First-principles data

Ba2CrAmO6 in Fm-3m, #225 by r2SCAN+U -> magnetic moment 0.10 μB per atom
LiSrZr2F11 in Cm by r2SCAN -> magnetic moment 0.00 μB per atom
Sr(IO3)2 in P21 by PBE -> magnetic moment 0.00 μB per atom
LuCu3ZnS4 in Cc, #9 by r2SCAN -> magnetic moment 0.00 μB per atom
cubic Zr2C in Fd-3m by rev-vdW-DF2 -> magnetic moment 0.00 μB per atom
NaGeAsO5 in C2/c by r2SCAN -> magnetic moment 0.00 μB per atom
RaVHO2 in P4/mmm, #123 by r2SCAN+U+rVV10 -> magnetic moment 0.00 μB per atom
Mg2VNi3Sb3 in Imm2, #44 by r2SCAN -> magnetic moment 0.00 μB per atom